formula	symmetry	case	method	remark	result
loss of fluorine from Al(CH₃CH(CH₂)CH₃)2F* to form Al(CH₃CH(CH₂)CH₃)2* and F* on aluminum-terminated Al₃Ti(110)	-	-	harmonic transition-state theory on r2SCAN+rVV10//rev-vdW-DF2	the same calculation in rev-vdW-DF2 missed its lab check on barriers; only an estimate, as no saddle converged	200 °C forward rate constant, log10(k/s⁻¹) 6.8; 300 °C forward rate constant, log10(k/s⁻¹) 7.9; 400 °C forward rate constant, log10(k/s⁻¹) 8.7; log10(k_rev/s⁻¹) at 300 °C, per site at unit coverages 11.1; log10 of the reactive sticking probability at 300 °C 0.0
HfAl	Cmcm	0.2 atomic percent excess hafnium	RPBE + transition-state theory with r2SCAN vibrations	the same calculation in r2SCAN missed its lab check on diffusion in compounds; a lower path may exist	local Arrhenius slope at 300 °C, as an activation energy, of the net-transport (not tracer) diffusivity of Al in the b direction 3.36 eV; log10 of the mass-transport (non-tracer) diffusion coefficient of Al along the b axis in cm²/s at 100 °C -48.6; log10 of the mass-transport (non-tracer) diffusion coefficient of Al along the b axis in cm²/s at 300 °C -32.7; log10 of the mass-transport (non-tracer) diffusion coefficient of Al along the b axis in cm²/s at 400 °C -28.3
perovskite (BaTiO₃)_8 cell with Y occupying 1 and Ta occupying 1 of the Ti positions	-	most stable ordering identified (Cm), optimized at zero stress	DFT (PBEsol)	not checked against measurements	min. optical phonon freq. at Γ (40 atoms/cell, no NAC) 79 cm⁻¹; max. optical phonon freq. at Γ (40-atom cell, no NAC) 835 cm⁻¹
interstitial H near the interface of Si4O5N2 on Si(001)	-	0.9 Å into the Si from interface 1, bonded to 1 N at charge +1, bonded to 1 Si at charge -1, Fermi level at the VBM of Si, against H2 molecules	HISS	one site in one model; its depth differs with its charge; not checked against measurements	formation energy for a defect charge of +1 -0.41 eV
gas-phase PF₃⁺ formation via e⁻ + Ni(CO)₃(PF₃) → Ni(CO)₃ + PF₃⁺ + 2e⁻	-	-	ωB97M-V//ωB97X-D3(BJ)	not checked against measurements	thermodynamic energy threshold E_thr at 0 K 12.47 eV
amorphous oxide with a metal composition of In:Ga:Zn = 10:1:1	-	O atom (bonded to 3 In and 1 Zn; 2.91 Å from the defect) at interstitial H (charge -1; as H on metal; nearest metals In at 1.8 Å, In at 2.1 Å, Ga at 2.9 Å, In at 3.6 Å and In at 3.7 Å)	r2SCAN meta-GGA	such values missed their lab check; a learned potential made the glass; usually not the lowest form at this charge	¹⁷O C_Q 1.16 MHz; quadrupolar asymmetry 0.35
RuTi	Pm-3m	Co diffusion via vacancies, substitutional on the Ru site, paired with V_Ru	RPBE on r2SCAN geometries	-	magnetic moment of Co at the transition state 0.76 μ_B
the gas-phase reaction WF5(NH2) → WF5 + NH2	-	-	PBE0-D3(BJ)	not checked against measurements	BDE at 298 K 326.3 kJ/mol; molar reaction entropy Δ_rS_m at 298 K and 1 bar 181 J/(mol K)
WC	P-6m2	Mn impurity, chemical potentials bounded by the elemental phases or spontaneous vacancy formation, competing compounds not considered	PBEsol on r2SCAN geometries	not checked against measurements	activation energy for interstitial diffusion at equilibrium under W-rich conditions, referenced to the most stable site 8.20 eV; activation energy for interstitial diffusion at equilibrium under C-rich conditions, referenced to the most stable site 8.69 eV
gas-phase dissociative electron attachment e⁻ + SnMe3(acac) → SnMe3 + acac⁻	-	acac: acetylacetonato	PBE0-D3(BJ)//ωB97X-D3(BJ)	not checked against measurements	thermodynamic energy threshold E_thr at 0 K 0.46 eV
Hf₂Si₂O₅N₂ in non-crystalline form	-	reaction Si-O + H2O → Si-OH + H-O of one molecule with one Si-O bond, at one 1.62 Å bond selected for low transition-state and product energies, attacked Si coordinated by 3 O and 1 N, leaving O by 2 Si, Si–O–Si angle 132°	r2SCAN+rVV10	this method missed its lab check on reaction energies; a learned potential made the glass; other bonds change too; the search is unsure in glasses with a metal; includes a lasting rearrangement of the glass	ΔG_rxn (25 °C, each gas at 1 bar) -0.56 eV; ΔG_rxn (400 °C, each gas at 1 bar) 0.10 eV; ΔG_rxn (900 °C, each gas at 1 bar) 0.93 eV
amorphous oxide with a metal composition of In:Ga:Zn = 3:2:1	-	O atom (bonded to 4 In; 3.25 Å from the defect) at an O vacancy holding one H (charge +1; as H on metal; the missing O was bonded to 2 In, 1 Ga and 1 Zn; nearest metals Ga at 1.9 Å, Zn at 2.5 Å, In at 2.7 Å, In at 3.1 Å and In at 3.6 Å)	r2SCAN meta-GGA	such values missed their lab check; a learned potential made the glass	¹⁷O C_Q 2.39 MHz; quadrupolar asymmetry 0.72
scission of chemisorbed C₂H₅ into adsorbed C₂H₄ and adsorbed H on CsCl-type RuSi(110) with Ru/Si termination	-	-	harmonic transition-state theory on RPBE//rev-vdW-DF2	-	200 °C forward rate constant, log10(k/s⁻¹) 2.6; 300 °C forward rate constant, log10(k/s⁻¹) 4.3; 400 °C forward rate constant, log10(k/s⁻¹) 5.6; log10(k_rev/s⁻¹) at 300 °C, per site at unit coverages 5.5
a-MoO₃ surface (4.1 OH nm⁻²) representing the native oxide of molybdenum	-	MoO2Cl2 adsorbed on a full inhibitor layer of aniline (bound by aniline + OH* → C6H6N* + H2O; 2.7 per nm²), less one molecule per cell,, 1.46 nm² supercell	optB88-vdW//r2SCAN+rVV10	not checked against measurements; a structure isn't fully relaxed; one patch of a glass that a learned potential made	ΔE_ads for the molecularly adsorbed state (negative = stable) -1.14 eV
gas-phase dissociative ionization e⁻ + Si(NH2)(NMe2) → Si(NMe2)⁺ + NH2 + 2 e⁻	-	-	PBE0-D3(BJ)//ωB97X-D3(BJ)	not checked against measurements	thermodynamic energy threshold E_thr at 0 K 10.60 eV
vacant O site near the interface of amorphous Al₂O₃ on bixbyite-phase In₂O₃(001)	-	distance to interface 2 = 1.9 Å, in a-Al₂O₃, Al coordination number 3	TASK	one site in one model; a lower structure may be missing; the same calculation in HSE06 missed its lab check	U_eff (q = +1) -1.09 eV
hydroxyl-covered monoclinic HfO₂(-111) with OH densities of 2.3 nm⁻² (terminal) and 2.3 nm⁻² (bridging)	-	Si atom (in Cl5Si2; bonded to 2 Cl and Si, and to 2 O of the surface) of the adsorbed product of the step O-H* + Si2Cl6 → O-Si(SiCl3)Cl2* + HCl (SiCl3 = trichlorosilyl), surface coverage 0.76 nm⁻²	r2SCAN on r2SCAN+rVV10 geometries	the product may have lower forms	ground-state Bader charge of Si 2.54 e; final-state partial charge on Si from Bader analysis, including the charge of the core hole 1.75 e; core-hole-induced increase in the adsorbate's Bader electron count (overestimates CT) 0.44
interstitial H in amorphous Ga-Zn oxide (Ga:Zn = 1:1)	-	162-atom sample no. 3, Fermi level at the conduction band minimum, against ½H2	HISS	a learned potential made the glass; not checked against measurements; includes a lasting rearrangement of the glass	most-stable-site formation energy (charge -1, OH plus two adjacent trapped electrons) -0.61 eV
amorphous oxide with a metal composition of In:Ga:Zn = 3:1:1	-	In atom (bonded to 5 O at 2.09 to 2.22 Å), no defects, quench #1	r2SCAN meta-GGA	such values missed their lab check, which had only other elements; a learned potential made the glass	¹¹⁵In quadrupole coupling C_Q (eQV_zz/h) 129 MHz; quadrupolar asymmetry 0.68
gas-phase dissociative electron attachment e⁻ + FeCpEt(CO) → FeEt(CO) + Cp⁻	-	-	ωB97M-V//ωB97X-D3(BJ)	not checked against measurements; a ground state's spin is unsure	thermodynamic energy threshold E_thr at 0 K 1.35 eV
otherwise H-terminated GaN(0001)	-	reaction InCH3(g) + NH2* → NH(InH(CH3))* (insertion in a surface bond) at a surface Ga atom, H-covered to 0.75 monolayer, next to an H-covered Ga, 1.05 nm² periodic surface cell	r2SCAN+rVV10	not checked against measurements; the surface rearranged as it relaxed	binding energy before reaction (negative if bound) -2.76 eV; energy of reaction, from isolated reactants to product -1.55 eV
formation of [RuF₂(H₂O)₄]²⁺ from [RuF(OH)(H₂O)₄]²⁺ and HF in aqueous solution with release of H₂O	-	-	PBE0-D3(BJ)/SMD//B3LYP-D4 with 12 explicit outer waters	not checked against measurements, and ωB97M-V/SMD's mean absolute error on binding constants is 1.8 log units; a structure keeps a stray imaginary mode	common logarithm of the reaction equilibrium constant at 25 °C -1.3
AlH₃* dissociation to AlH₂* + H* at the (111) surface of copper	-	-	rev-vdW-DF2	-	length of the breaking Al-H bond in the transition state 1.95 angstrom; magnitude of the TS imaginary frequency with the slab atoms held fixed 106 cm⁻¹; transition-state net Bader charge of the adsorbate 0.29 e; E_ZPE(TS) − E_ZPE(IS) -0.05 eV
transfer of the cyclo-C(CHCH₃)CHCHCHCHCH ligand from the Mo adatom of Mo(cyclo-C(CHCH₃)CHCHCHCHCH)* to the Mo(110) surface	-	-	harmonic transition-state theory on r2SCAN+rVV10//rev-vdW-DF2	the same calculation in rev-vdW-DF2 missed its lab check on barriers; close to its periodic image, so may depend on the cell's size	200 °C forward rate constant, log10(k/s⁻¹) 6.5; 300 °C forward rate constant, log10(k/s⁻¹) 7.7; 400 °C forward rate constant, log10(k/s⁻¹) 8.5; log10(k_rev/s⁻¹) at 300 °C, per site at unit coverages 6.1